{"compound": "HfVPt2S8", "space_group": "P2/m", "method": "rMS-RPBEl", "density of states within about 0.4 eV of the Fermi energy [states/eV per atom]": 0.340, "spin polarization near E_F [%]": 39.47, "largest atomic spin magnetic moment [Bohr magnetons]": 1.230}
{"compound": "Sc5GeSeS4", "space_group": "C2/m", "system": "+3.6% biaxial strain in the (010) plane, other dimensions held", "method": "r2SCAN+SOC", "density of states within about 0.4 eV of the Fermi energy [states/eV per atom]": 0.252}
{"compound": "molybdenum vanadium tin selenide Mo2VSnSe8", "space_group": "P3m1", "method": "TM", "density of states within about 0.4 eV of the Fermi energy [states/eV per atom]": 0.589, "spin polarization near E_F [%]": 23.96, "largest atomic spin magnetic moment [Bohr magnetons]": 1.278}
{"compound": "Ni3PdTi2HfP4", "space_group": "Pm", "system": "+2% biaxial strain in the (001) plane, other dimensions held", "method": "PBEsol", "density of states within about 0.4 eV of the Fermi energy [states/eV per atom]": 0.402, "elastic strain energy [meV/atom]": 12.96, "average of the two in-plane principal stresses (tension taken as positive) [GPa]": 7.091}
{"compound": "Np-Al-Ga compound NpAlGa", "space_group": "P63/mmc", "method": "PBEsol", "density of states within about 0.4 eV of the Fermi energy [states/eV per atom]": 1.568, "spin polarization near E_F [%]": 38.74, "largest atomic spin magnetic moment [Bohr magnetons]": 3.083, "energy relative to the P6/mmm ordering with 20% unlike pairs [meV/atom]": -8.338}
{"compound": "Mn-Ir-Zn compound MnIrZn4", "space_group": "C2/m", "system": "+1.5% uniaxial strain along [100]", "method": "HSE06", "density of states within about 0.4 eV of the Fermi energy [states/eV per atom]": 0.163, "largest atomic spin magnetic moment [Bohr magnetons]": 4.268}
{"compound": "lanthanum copper oxide La2Cu2O5", "space_group": "Pbam", "system": "+2.4% biaxial strain in the (001) plane", "method": "HSE06", "density of states within about 0.4 eV of the Fermi energy [states/eV per atom]": 0.183, "elastic strain energy [meV/atom]": 9.691, "average of the two in-plane principal stresses (tension taken as positive) [GPa]": 4.870}
{"compound": "Hf5Ga6", "space_group": "Cmmm", "system": "on the lattice of Ti5Ga6", "method": "r2SCAN", "density of states within about 0.4 eV of the Fermi energy [states/eV per atom]": 0.371}